First-principles data

* isolated ZnO(0001) slab of 6 cation planes built from the P6_3mc wurtzite phase, 2×2 cell, with 2 × (OH⁻ added on the positive face and H⁺ added on the negative face) per 36 Å² cell: r2SCAN+rVV10 (remark: not checked against measurements) relative polar displacement (film center/bulk, along P_bulk) 103 %, in-plane cation–anion polar displacement magnitude δ∥ at the film center 0.002 Å, cation off-centring towards the positive face, measured relative to the anions at the film centre 0.641 Å
* AlN(0001), with three F for every four top Al atoms, W atom (bonded to 6 F, and to F of the surface) of intact adsorbed WF6, coverage 1.00 per nm²: HSE06 ΔSCF on r2SCAN+rVV10 geometries (remark: its lab check passed, but had no case like this; the slab has an unscreened polarization field; the slab's own field lowers the top's lines by roughly 0.55 eV against the substrate's; its calibration, in a metal, may not carry over; a bond of the surface opens; less sure, as electrons probably drifted into a level that the hole pulls down; functionals disagree widely; less sure for a transition metal in a compound) W 4f7/2 binding energy (referenced to the vacuum level of the adsorbate-free surface, calibrated to one measured line) 45.60 eV
* beta-Ga2O3 (C2/m), Fe on Ga's site, octahedral Ga site, charge +1, 2 unpaired electrons, no free-carrier scattering, 1e20 defects/cm³, averaged over directions: PBEsol (partly with r2SCAN force constants) + T-matrix and Boltzmann transport (remark: the same calculation in r2SCAN missed its lab check on dopants that give free carriers; leaves out scattering by the defect's spin or reorientation; the change in the bonds probably reaches beyond the atoms calculated; sensitive to a small gap between the defect's levels) lattice thermal conductivity at 300 K with defect scattering from the mass difference only 16.9 W m-1 K-1
* 4H-silicon carbide, carbon-magnesium pair (C_Si–Mg_Si), on the hexagonal site of Si and the quasi-cubic site of Si, net spin 2 μB at charge 0 and 1 μB at charge -1, in a metastable form at charge -1: DD-r2SCAN (remark: the spin is unsure) generalised configuration coordinate offset ΔQ between the 0 and -1 charge states 0.79 amu^½ Å, largest single-atom relaxation between charge states 0 and -1 0.07 Å
* the gas-phase ligand exchange NbI5 + SiCl4 → NbClI4 + SiCl3I: transition-state theory with Eckart tunneling on PBE0-D3(BJ)//ωB97X-D3(BJ) (remark: not checked against measurements) log10(k∞/cm³ molecule⁻¹ s⁻¹) at 100 °C -28.0, log10(k∞/cm³ molecule⁻¹ s⁻¹) at 200 °C -25.4, log10(k∞/cm³ molecule⁻¹ s⁻¹) at 300 °C -23.7, log10(k∞/cm³ molecule⁻¹ s⁻¹) at 400 °C -22.4
* gallium zinc oxide (amorphous, 2 Ga per 1 Zn), O atom (of a hydroxyl; neighbours Ga at 1.88 Å (which has 5 O), Zn at 1.90 Å (4 O); H at 0.989 Å; 0.99 Å from the defect) at interstitial H (charge +1; as a hydroxyl; nearest metals Ga at 2.4 Å, Zn at 2.5 Å, Zn at 2.6 Å, Ga at 2.7 Å and Ga at 3.0 Å): HSE06 on r2SCAN geometries (remark: such values missed their lab check; a learned potential made the glass; includes a lasting rearrangement of the glass) ¹⁷O C_Q 6.47 MHz, η (EFG) 0.41
* reaction Ru(tmm)(CO)3* → Ru(tmm)(CO)2* + CO* on Al-terminated RuAl(100) precovered with 5.0 C2H5 per nm², 1.61 nm² cell, tmm: trimethylenemethane: r2SCAN+rVV10//rev-vdW-DF2 (remark: the same calculation in rev-vdW-DF2 missed its lab check on clean surfaces' barriers; DFT didn't follow the whole path) activation energy from the adsorbed reactant 2.04 eV, saddle-point energy with respect to the gaseous reactant 1.63 eV
* CaTiO3-based perovskite alloy with 2 Na on the Ca sublattice and 2 Nb on the Ti sublattice per 8 formula units, one quasi-random cell, stress-free, space group P1, pseudocubic axes a ≤ b ≤ c: PBEsol (remark: not checked against measurements) length of lattice vector a 3.821 Å, b 3.826 Å, c-axis length 3.843 Å, cell volume per formula unit 56.17 Å3
* bare anatase TiO2(101), Ga atom (bonded to 3 C, and to O of the surface) of intact adsorbed GaMe3, coverage 0.86 per nm²: r2SCAN ΔSCF on r2SCAN+rVV10 geometries (remark: not checked against measurements) ΔBE(Ga 2p3/2) relative to Ga bonded to 3 C in GaMe3(g) -1.79 eV, initial-state effect on the Ga 2p3/2 CLBE shift, referenced to Ga bonded to 3 C in GaMe3 vapor -0.42 eV, screening part of the Ga 2p3/2 shift with respect to Ga bonded to 3 C in gaseous trimethylgallium -1.37 eV
* HI adsorbed on Ru(0001) precovered with 1.9 (MeCp) per nm², 1.59 nm² cell: rev-vdW-DF2 net QTAIM charge on the adsorbate -0.06 e, adsorption-induced work function shift Δφ -0.09 eV, highest unscaled harmonic adsorbate frequency ω_max 1273 cm⁻¹
* zinc-blende boron phosphide, calcium replacing boron: HSE06 (remark: not checked against measurements) 0–0 transition energy for hole capture starting from charge state -1 1.42 eV, relaxation energy for hole capture in charge state -1 0.16 eV, mean phonon energy ħω for hole capture at q = -1 53 meV, lower limit of the Huang-Rhys parameter for hole capture at q = -1 3.1, crossing-point barrier for nonradiative multiphonon hole capture by the center in charge state -1 2.40 eV, emission peak energy for radiative hole capture in charge state -1 1.25 eV
* m-HfO2(-111) fluorinated to 18.3 F atoms/nm², one impact of a neutral 25 eV He atom, incident along the normal, aimed at a point 0.1 Å from the highest Hf atom, on a line that passes 0.54 Å from F 1.8 Å above the top and 0.10 Å from Hf at the top, slab at 0 K, at the moment of the greatest force on the projectile: r2SCAN+rVV10 on r2SCAN geometries (remark: not checked against measurements; one trajectory, not a mean) potential energy V (zero for the slab at rest with the projectile far away) 14.36 eV